Q: What does DD-PBE0 on HSE06 geometries give for an O_{N}-V_{Al} pair in wurtzite aluminum nitride (charge 0, spin 1, about Cs symmetry, nucleus: Al with 4 N at 1.87 to 1.89 Å, 1.87 Å from the atom with the most spin, mean of 2 alike, the lower in isotropic coupling's size of 2 such) (remark: the sign means little, as η is near 1)?
A: The quadrupole coupling eQVzz/h of ²⁷Al is 2.64 MHz.

Task: estimate the DD-PBE0 on HSE06 geometries result for the point defect Al_{i} in alpha-alumina (charge -2, spin 1/2, about C3 symmetry, nucleus: Al with 3 O at 1.81 Å and 1 Al at 2.25 Å, 4.67 Å from the atom with the most spin) (remark: the state is in doubt).
Answer: quadrupole coupling eQVzz/h of ²⁷Al -11.0 MHz and net spin on the atom (in its Voronoi cell) 0.005 electrons